Computed values

Q: What does DFT-r2SCAN give for a Sr3Ga2P4(101) slab in C2/c?
A: The ionisation energy is 3.86 eV.

Task: estimate the DFT-r2SCAN result for an Al2CS(0001) slab in P-3m1.
Answer: ionisation energy 5.84 eV